{"formula": "amorphous SiO2 with a methylated surface, used as a model of SiOCH, having 2.8 Si-CH3 and 1.4 OH per square nanometer", "case": "HfCl4 adsorbed on a full inhibitor layer of bis(dimethylamino)dimethylsilane (bound by SiMe2(NMe2)2 + H* → SiC4H12N* + C2H7N; 0.7 per nm²), surface cell area 1.45 nm²", "xc": "rev-vdW-DF2//r²SCAN+rVV10", "remark": "not checked against measurements; one patch of a glass that a learned potential made; the slab may have a lower form", "E_ads of the molecule (negative = bound) [eV]": -0.42}